Calculated properties

Crystal & Space group & System & Theory & Result \\
\hline
HfTiO4 & P-421m & -2.4% biaxial strain in the (110) plane & DFT (PBE) & mean atomic volume 11 A^3/atom \\
TaSnSe4 & P-3m1 & on the lattice of VSnSe4 & PBE+D3(BJ) & nearest-neighbor distance averaged over all atoms 2.648 Å; average Ta-site bond length (6 nearest neighbors) 2.625 Å \\
MgRh4O8 & R3m & - & DFT (PBEsol) & mean atomic volume 12 A^3/atom \\
ZrWS2 & Pmm2 & under uniaxial strain of -2% in the [010] direction & DFT (PBE) & mean atomic volume 16 A^3/atom \\